* Ba3Ni3Ga8 (Immm, no. 71): r2SCAN meta-GGA computed band gap 0.00 eV
* YCrO4F (C2/m, no. 12): GW (G0W0@r2SCAN) computed band gap 4.81 eV
* K6H2Cl3F (C2/m, no. 12): HSE06 hybrid DFT computed band gap 5.29 eV
* BaCa2VF8 (P2/m, no. 10): HSE06 hybrid DFT computed band gap 3.62 eV
* SrCoHf2N4 (Cmcm, no. 63): HSE06 hybrid DFT computed band gap 1.12 eV
* C4H2Cl2N2 (P21/c): HSE06 hybrid DFT computed band gap 4.89 eV
* Mn2Au8Zn (C2/m, no. 12): r2SCAN meta-GGA computed band gap 0.00 eV
* CsMgInF6 (Imma, no. 74): HSE06 hybrid DFT computed band gap 6.94 eV
* InTi2I6 (C2): HSE06 hybrid DFT computed band gap 0.90 eV
* Rb2HgNp3O12 (C2/m, no. 12): HSE06 hybrid DFT computed band gap 2.70 eV
* C4H6N14Ni (P-1, no. 2): HSE06 hybrid DFT computed band gap 4.06 eV
* Fr2YAgI6 (Fm-3m, no. 225): HSE06 hybrid DFT computed band gap 3.66 eV
* LiMgIrCl6 (P-31c, no. 163): r2SCAN meta-GGA computed band gap 2.46 eV
* C30H18O6 (P-1, no. 2): HSE06 hybrid DFT computed band gap 2.95 eV
* ordered Sr4As0.5P2.5 (I-4, no. 82): r2SCAN+rVV10 computed band gap 0.00 eV
* cubic dysprosium dihydride: r2SCAN meta-GGA (remark: 4f levels left out) computed band gap 0.00 eV